{"formula": "wurtzite AlN", "case": "substitutional S impurity at the N site (SN)", "xc": "HSE06", "minimum S–Al interatomic distance in charge state 0 [angstrom]": 2.22, "displacement of S from the lattice site in charge state 0 [angstrom]": 0.11}